Calculated properties

According to HSE06-D3(BJ)//r2SCAN+rVV10, the reaction O-H* + B(OMe)3 → O-B(OMe)2* + MeOH (first ligand exchange) on α-cristobalite SiO2(101) at a hydroxyl coverage of 4.9 nm⁻² (one OH per silanol Si) (in-plane supercell area of 1.63 nm²) (remark: not checked against measurements) has an adsorption energy before reaction (negative if bound) of -0.94 eV, a reaction energy (from the separated reactants to the separated products) of -0.45 eV, a reaction energy (from the separated reactants to the adsorbed products, before desorption) of -0.74 eV and a desorption energy of the gaseous product of 0.30 eV.